First-principles data

Within DSH, Al<sub>4</sub>Cu<sub>2</sub>AsPSe<sub>4</sub> (#21) is found to have a calculated energy gap of 2.3 eV. Within HSEsol, the Mn<sub>4</sub>Cr<sub>3</sub>(001) surface (#139) (9.7 Å thin film) is found to have a calculated energy gap of 0.0 eV. The (11-20) surface of RbScTe2 (P63/mmc) (6.4 Å film) was studied in GGA-PBEsol, where its calculated energy gap equals 0.8 eV. Zn<sub>2</sub>CdSTe<sub>2</sub> (#44) was studied in HISS+SOC, where its calculated energy gap equals 1.7 eV. Within r²SCAN+SOC, K<sub>4</sub>CsH<sub>5</sub> (#12) is found to have a calculated energy gap of 3.3 eV. Within HISS, Hf4GaSi (I422) is found to have a calculated energy gap of 0.0 eV. PtPd2Al (I4/mcm) was studied in HSE, where its calculated energy gap equals 0.0 eV. Within r²SCAN, the CuGeAsS(11-20) surface (#160) (5.7 Å thin film) is found to have a calculated energy gap of 0.0 eV. Within r²SCAN, LaRuPdSi2 (I-4m2) is found to have a calculated energy gap of 0.0 eV. Within r²SCAN+SOC, the Tl<sub>3</sub>Ca(111) surface (#221) (11.0 Å thin film) is found to have a calculated energy gap of 0.0 eV. Experimentally, bulk Tl3Ca (Pm-3m) has a band gap of 0 eV (a metal, no gap). Within HSE, VNbTi (#129) is found to have a calculated energy gap of 0.0 eV. Within HSE, a (100)-oriented film of NiPdP (~14 Å thick, indexed on the ordered crystal's axes, outermost Ni replaced by Mn) is found to have a calculated energy gap of 0.0 eV. Within HSE, the (10-11) surface of Zr6Mn7 (R-3m) (8.4 Å film) is found to have a calculated energy gap of 0.0 eV. AuPd<sub>2</sub>Ca<sub>4</sub> (#166) was studied in HSE, where its calculated energy gap equals 0.0 eV. Al<sub>3</sub>Cu<sub>6</sub>Eu<sub>2</sub>Ba (#12) was studied in HSE, where its calculated energy gap equals 0.0 eV. Within MS0, Sc6PtSeS (P-6) is found to have a calculated energy gap of 0.0 eV. K<sub>2</sub>Cs<sub>2</sub>TeSe (#74) was studied in evGW0@r²SCAN, where its calculated energy gap equals 3.3 eV. Within HISS, HfVS2Se2 (C2/m) is found to have a calculated energy gap of 0.0 eV. Within HSE, the PdPtCo<sub>2</sub>(100) surface (#129) (6.6 Å thin film) is found to have a calculated energy gap of 0.0 eV. A (110)-oriented film of ZnAgAu<sub>2</sub> (roughly 10 Å in thickness, outermost Ag sites occupied by Cu) was studied in HSE, where its calculated energy gap equals 0.0 eV. Within HSE, the Co<sub>5</sub>Nb(100) surface (#65) (5.3 Å thin film) is found to have a calculated energy gap of 0.0 eV. the Al<sub>2</sub>Ga<sub>2</sub>Eu(100) surface (#139) (4.2 Å thin film) was studied in GGA-PBEsol, where its calculated energy gap equals 0.0 eV. Within r²SCAN+D3(BJ), TiS<sub>2</sub> (#186) is found to have a calculated energy gap of 0.2 eV. When TiS2 (1T, P-3m1) is measured, the band gap is 0.17 eV. The (010) surface of La2Se3 (P21/m) (10.6 Å film) was studied in HSE, where its calculated energy gap equals 2.1 eV. Experimentally, bulk La2Se3 (I-43d) has a band gap of 2.3 eV. Within r²SCAN+SOC, the (110) surface of Sr2MgAu (P4/mmm) (8.1 Å film) is found to have a calculated energy gap of 0.0 eV. Within HSE, NbAlSc<sub>2</sub>O<sub>7</sub> (#8) is found to have a calculated energy gap of 5.9 eV. the Al<sub>3</sub>PtFe<sub>2</sub>(101) surface (#123) (11.0 Å thin film) was studied in PBEsol+DMFT, where its calculated energy gap equals 0.0 eV. Within DFT-LDA, BaAu2Si (I41/amd) is found to have a calculated energy gap of 0.0 eV. The (110) surface of FeIrCo4 (Pmmm) (4.1 Å film) was studied in r²SCAN (remark: not the ground state), where its calculated energy gap equals 0.0 eV. the InRh<sub>3</sub>(100) surface (#59) (4.5 Å thin film) was studied in DFT-LDA, where its calculated energy gap equals 0.0 eV. the Al<sub>4</sub>NiSc(110) surface (#11) (7.6 Å thin film) was studied in GGA-PBEsol, where its calculated energy gap equals 0.0 eV. Within HSE06+D3, a 2D form of Sn<sub>2</sub>HfSe<sub>6</sub> (#148) (2-layer-thick film) is found to have a calculated energy gap of 1.1 eV.